First-principles data

1. solid C8H18Cl4Si2 (SMILES CC(C)(C)[Si](Cl)(Cl)[Si](Cl)(Cl)C(C)(C)C), molecular crystal, space group P-1, Z = 1 in the primitive cell: rev-vdW-DF2 ⟨Si–Cl⟩ 2.084 angstrom, ⟨Si–C⟩ 1.899 angstrom, mean Si-Si bond length 2.371 Å, closest approach of hydrogen atoms in different molecules 2.33 angstrom, shortest non-bonded Cl...H distance between molecules 2.98 angstrom, shortest non-bonded Cl...C distance between molecules 3.58 angstrom